amorphous InGaZnO4 of low density (5.24 g/cm³), In atom (bonded to 6 O at 2.08 to 2.28 Å), defect-free, quenched sample 2; r2SCAN with semicore states (remark: such values missed their lab check, which had only other elements; a learned potential made the glass); ¹¹⁵In C_Q: -164 MHz
a-InGaO (In:Ga = 1:1), In atom (bonded to 5 O; 3.44 Å from the defect) at an O vacancy holding two H (charge 0; as two H on metals; the missing O was bonded to 1 In and 2 Ga; nearest metals Ga at 1.9 Å, Ga at 2.0 Å, In at 2.2 Å, In at 3.2 Å and Ga at 3.2 Å); LAK on r2SCAN geometries (remark: such values missed their lab check, which had only other elements; a learned potential made the glass); ¹¹⁵In C_Q: -248 MHz
In-Ga-Zn oxide (amorphous, 2:1:1 metal atomic ratio), In atom (bonded to 5 O; 2.76 Å from the defect) at an O vacancy holding two H (charge +2; as one H on metal and a hydroxyl; the missing O was bonded to 3 In; nearest metals In at 1.9 Å, In at 2.1 Å, In at 2.3 Å, In at 3.1 Å and Ga at 3.3 Å); LAK on r2SCAN geometries (remark: such values missed their lab check, which had only other elements; a learned potential made the glass); ¹¹⁵In C_Q: -206 MHz